formula  space group  case  method  remark  result
aqueous cleavage of the Si-C bond of Si(OH)3-C2H5 (a cluster model of a low-k film, as made or after a plasma) by water  -  3 further explicit waters, in pure water, dissociative path  PBE0-D3(BJ)/SMD//B3LYP-D4  this method missed its lab check  largest free energy barrier at 25 °C measured from the reactants or any preceding minimum 192.6 kJ/mol; decadic logarithm of the Eyring–Polanyi rate per bond in s⁻¹ at 25 °C in neat water -21.0
non-crystalline InGaZnO4 formed by cooling at 3 kelvin per picosecond  -  Ga atom (bonded to 5 O; 3.44 Å from the defect) at an O vacancy (charge 0; the missing O was bonded to 1 In and 2 Ga; nearest metals Ga at 1.7 Å, In at 1.9 Å, Ga at 2.4 Å, In at 3.3 Å and Ga at 3.4 Å)  LAK on r²SCAN geometries  such values missed their lab check; a learned potential made the glass  ⁷¹Ga NMR quadrupolar coupling parameter C_Q -9.4 MHz
the gas-phase reaction Ga(iPr)Cl2 → GaCl2 + iPr  -  -  a collision-limit estimate on ωB97M-V//PBE0-D3(BJ)  not checked against measurements  log10 of an upper bound on the high-pressure rate constant in s⁻¹ at 200 °C -11.3; log10 of an upper bound on the high-pressure rate constant in s⁻¹ at 300 °C -5.9; log10 of an upper bound on the high-pressure rate constant in s⁻¹ at 400 °C -2.2
Ta2AlC  P63/mmc  Co on Al's site  RPBE on r²SCAN geometries  not checked against measurements  Co impurity formation energy, referenced to bulk Co and bulk Al 1.07 eV
isolated neutral He–Ne atom pair  -  lowest electronic state found, relative to the separate atoms  scalar-relativistic r²SCAN  this method missed its lab check on noble gases' repulsion below 80 eV  interaction energy at a separation of 1.2 Å 4.502 eV; interaction energy at a separation of 1.3 Å 2.944 eV; interaction energy at a separation of 1.4 Å 1.916 eV; interaction energy at a separation of 1.5 Å 1.242 eV; interaction energy at a separation of 1.6 Å 0.801 eV; interaction energy at a separation of 1.8 Å 0.329 eV
tetragonal titanium monoaluminide  P4/mmm  freestanding 3.05 nm thick membrane with (001) surface orientation, made, indices of the four-atom cell, 15 atomic layers, both faces Al-terminated, 300 K, current along [1-10], by projection on atomic spheres  r²SCAN  -  layer-resolved ballistic conductance fraction (layer 1 from the top, Al plane) 1.1 %; layer-resolved ballistic conductance fraction (layer 2 from the top, Ti plane) 10.1 %; layer-resolved ballistic conductance fraction (layer 3 from the top, Al plane) 0.7 %; layer-resolved ballistic conductance fraction (layer 4 from the top, Ti plane) 14.6 %; layer-resolved ballistic conductance fraction (layer 5 from the top, Al plane) 0.7 %; layer-resolved ballistic conductance fraction (layer 6 from the top, Ti plane) 14.6 %
the gas-phase oxidative addition RhCp + SiH2Cl2 → RhH(SiHCl2)Cp  -  -  r²SCAN-D4//ωB97X-D3(BJ)  the same calculation in ωB97M-V missed its lab check on transition metals' reaction enthalpies  ΔHr(T = 298 K) -252.3 kJ/mol
amorphous Si3N4 with 4.3 NH2 and 4.3 NH per nm²  -  reaction N-H* + Ru(EtCp)2 → N-Ru(EtCp)* + EtCpH (Ru(EtCp)2 = bis(ethylcyclopentadienyl)ruthenium) at a full inhibitor layer of pivalic acid (bound by tBuCOOH + NH2* → C5H9O2* + NH3; 3.4 per nm²), 1.16 nm² cell, gas at 10 Pa  transition-state theory on rev-vdW-DF2//r²SCAN+rVV10  not checked against measurements; a structure isn't fully relaxed; from a constrained structure, not a true saddle; its edge-sharing tetrahedra may be unusually reactive; one patch of a glass that a learned potential made; the final products' energy is unknown; the slab has a lower form; with estimated vibrations  log10 of the net rate per site in s⁻¹ at 150 °C, ignoring competing reactions -111.6; log10 of the net rate per site in s⁻¹ at 250 °C, ignoring competing reactions -90.5; log10 of the net rate per site in s⁻¹ at 350 °C, ignoring competing reactions -76.2